Calculated properties

AuNbS3 (P2_1/m)
functional: r2SCAN+D3(BJ)
onset of strong absorption (10 per μm): 1.389 eV
reflectance at 589 nm: 34.74 %
refractive index at 589 nm: 3.399
extinction coefficient at 589 nm: 1.218
refractive index at 193 nm: 1.691
extinction coefficient at 193 nm: 2.020

AgBC4N4 (P-43m), -1.6% biaxial strain in the (001) plane
functional: PBEsol
onset of strong absorption (10 per μm): 4.170 eV
reflectance at 589 nm: 8.077 %
refractive index at 589 nm: 1.794
extinction coefficient at 589 nm: 0.000
refractive index at 193 nm: 2.058
extinction coefficient at 193 nm: 0.131

BaSrO4 (C2/m), at 8 GPa
functional: PBEsol
onset of strong absorption (10 per μm): 6.091 eV
reflectance at 589 nm: 11.35 %
refractive index at 589 nm: 2.016
extinction coefficient at 589 nm: 0.000
refractive index at 193 nm: 2.713
extinction coefficient at 193 nm: 0.379

Cl3Ge (R-3), at 1 GPa
functional: rev-vdW-DF2
onset of strong absorption (10 per μm): 3.331 eV
reflectance at 589 nm: 12.18 %
refractive index at 589 nm: 2.072
extinction coefficient at 589 nm: 0.000
refractive index at 193 nm: 2.416
extinction coefficient at 193 nm: 0.968

AlClS (R3m), -0.8% uniaxial strain parallel to [11-20]
functional: r2SCAN+D3(BJ)
onset of strong absorption (10 per μm): 5.602 eV
reflectance at 589 nm: 11.57 %
refractive index at 589 nm: 2.031
extinction coefficient at 589 nm: 0.000
refractive index at 193 nm: 3.201
extinction coefficient at 193 nm: 1.079

CaBi2GeO6 (R3), on the lattice of CaBi2NbO6
functional: r2SCAN
onset of strong absorption (10 per μm): 3.397 eV
reflectance at 589 nm: 18.22 %
refractive index at 589 nm: 2.490
extinction coefficient at 589 nm: 0.000
refractive index at 193 nm: 2.029
extinction coefficient at 193 nm: 1.764

silicon tetrachloride (I-43m), at 1.5 GPa
functional: rev-vdW-DF2
onset of strong absorption (10 per μm): 5.937 eV
reflectance at 589 nm: 8.272 %
refractive index at 589 nm: 1.808
extinction coefficient at 589 nm: 0.000
refractive index at 193 nm: 2.375
extinction coefficient at 193 nm: 0.266

Cu2MoSe4 (I-42m), [100], [001] shear strain component = +1.2%
functional: HSE06
onset of strong absorption (10 per μm): 2.139 eV
reflectance at 589 nm: 36.88 %
refractive index at 589 nm: 4.058
extinction coefficient at 589 nm: 0.364
refractive index at 193 nm: 1.648
extinction coefficient at 193 nm: 1.544

Al2GeS (I-42d)
functional: B1WC
onset of strong absorption (10 per μm): 2.840 eV
reflectance at 589 nm: 28.68 %
refractive index at 589 nm: 3.306
extinction coefficient at 589 nm: 0.000
refractive index at 193 nm: 1.718
extinction coefficient at 193 nm: 2.418

La2MoO6 (I-42m), at 12 GPa
functional: r2SCANh
onset of strong absorption (10 per μm): 5.298 eV
reflectance at 589 nm: 12.57 %
refractive index at 589 nm: 2.099
extinction coefficient at 589 nm: 0.000
refractive index at 193 nm: 2.103
extinction coefficient at 193 nm: 0.689

NaLiSnTeO6 (R3)
functional: DD-PBE0
onset of strong absorption (10 per μm): 6.763 eV
reflectance at 589 nm: 6.651 %
refractive index at 589 nm: 1.695
extinction coefficient at 589 nm: 0.000
refractive index at 193 nm: 2.019
extinction coefficient at 193 nm: 0.042

KCO2H (Cmcm), +2% biaxial strain parallel to (100), zero out-of-plane strain
functional: r2SCANh
remark: doubtful: the result may owe much to the strain of another method's geometry
onset of strong absorption (10 per μm): 7.046 eV